DFT results

Q: What does r2SCAN+rVV10 give for a free-standing (111) slab of polar orthorhombic (Pca21) Hf0.5Zr0.5O2 with 5 cation layers (1 × (H⁺ attached to the negative side, F⁻ to the positive side) per 45 Å² cell, Hf and Zr occupying alternate planes, polar along c) (remark: not checked against measurements; sensitive to the arrangement of H; the k-mesh can miss a band edge)?
A: The ionization potential of the positively poled surface is 7.36 eV, the IP on the negative side of the polarization is 6.17 eV, the electron affinity of the positive polar surface is 3.08 eV, the EA of the negatively polarized surface is 1.89 eV and the calculated VBM–CBM gap (counting any surface states) is 4.28 eV.

Q: What does rev-vdW-DF2 on r2SCAN+rVV10 geometries give for the reaction Si-O + HCl → Si-Cl + H-O of one molecule with one Si-O bond in carbon-bridged OSG (SiCOH) with bridging CH2:O = 1:3 (model Si32C16O48H32) (scissile bond of 1.63 Å chosen to give a low-energy transition structure, attacked Si center bearing 2 O and 2 C, departing O 2-fold coordinated by Si with a bond angle of 134°) (remark: barely checked against measurements; the glass is a bond-switching model; probably about 0.2 eV too low, to judge by coupled cluster on molecules; the attacked bond doesn't fully break)?
A: The ΔE‡ (relative to the separated gas molecule and glass) is 0.90 eV and the E_act with respect to the molecule's most favorable state next to the bond is 1.35 eV.

Task: estimate the LAK ΔSCF on r2SCAN geometries result for an In atom (neighbours O at 2.16, 2.17, 2.20, 2.25 and 2.26 Å; H at 1.86 Å; nearest metal In at 3.16 Å; 1.86 Å from the defect) at interstitial H (charge -1; as H on metal; nearest metals In at 1.9 Å, In at 2.1 Å, In at 3.0 Å, Zn at 3.3 Å and Ga at 3.6 Å) in amorphous In-Ga-Zn oxide (In:Ga:Zn = 4:2:3) (remark: not checked against measurements; a learned potential made the glass; usually not the lowest form at this charge; without the cell's charged background, about 0.2 eV higher per unit of positive charge).
Answer: In 3d core-level shift (CLS) from the mean In binding energy in the pristine film -0.44 eV

Q: What does HSEsol give for Na on Ga's site in beta-Ga2O3 (C2/m) (in its lowest form at each charge) (remark: not checked against measurements)?
A: The relaxation volume in charge state -2 with the Fermi level at the valence band maximum is 8.9 Å³, the defect relaxation volume in charge state -2 at EF = E_CBM is -5.3 Å³, the change in formation energy per unit tensile biaxial strain in the (001) plane for charge state -2 with the Fermi level at the valence band maximum is -151 meV/% and the ∂E_form/∂ε for [100] uniaxial loading with free lateral relaxation, tensile strain positive, charge -2, Fermi energy at the VBM is -28 meV/%.

Task: estimate the r2SCAN result for an O atom (bonded to 1 In, 1 Ga and 1 Zn; to 1 In, 1 Ga and 2 Zn without the defect; 2.33 Å from the defect) at an O vacancy holding one H (charge +1; as H on metal; the missing O was bonded to 1 In, 2 Ga and 1 Zn; nearest metals Ga at 1.7 Å, In at 2.5 Å, Ga at 2.6 Å, Zn at 2.7 Å and Ga at 3.4 Å) in low-density amorphous InGaZnO4 (5.53 g/cm³) (remark: such values missed their lab check; a learned potential made the glass).
Answer: ¹⁷O QCC (C_Q) 6.29 MHz and quadrupolar asymmetry 0.44

Task: estimate the scalar-relativistic r2SCAN result for an isolated pair of neutral Ne and Ir atoms (lowest electronic state found).
Answer: E(HOMO) at a distance of 0.6 Å -4.83 eV, E(HOMO) at a distance of 0.7 Å -4.64 eV, E(HOMO) at a distance of 0.8 Å -4.23 eV, E(HOMO) at a distance of 0.9 Å -3.46 eV, E(HOMO) at a distance of 1 Å -2.93 eV and E(HOMO) at a distance of 1.1 Å -3.04 eV

Q: What does PBEsol give for Ta on Pt(110) in pseudomorphic registry (remark: the same calculation in r2SCAN+rVV10 missed its lab check on wetting)?
A: The energy change per atom on transferring metal from its unstrained bulk to monolayer 1 (negative when it wets) is -0.78 eV, the layer-resolved formation energy per atom, ML 2, relative to unstrained bulk metal is 0.32 eV, the layer-resolved formation energy per atom, ML 3, relative to unstrained bulk metal is -0.03 eV, the areal energy cost of depositing the first monolayer from the bulk metal (negative if favorable) is -1.15 J/m^2, the per-atom atomization energy of the first adsorbed monolayer, to free atoms and the bare substrate is 9.71 eV and the energy change per atom on swapping the first monolayer with the substrate's outermost layer is -1.33 eV.

Q: What does r2SCAN ΔSCF on r2SCAN+rVV10 geometries give for a C atom (bonded to 3 H and C; C-C 1.51 Å) of intact adsorbed GaEt3 on clean Si(100)-p(2×2) with buckled dimers (θ = 0.85 nm⁻²) (remark: not checked against measurements; at best metastable, as a reacted form is lower)?
A: The ΔEB(C 1s) relative to C bound to 3 H and C in the free Ga(C2H5)3 molecule is -1.04 eV, the initial-state part of the C 1s shift (relative to C bonded to 3 H and C in gaseous GaEt3) is 1.28 eV and the final-state (screening) part of the C 1s shift (relative to C bonded to 3 H and C in gaseous GaEt3) is -2.32 eV.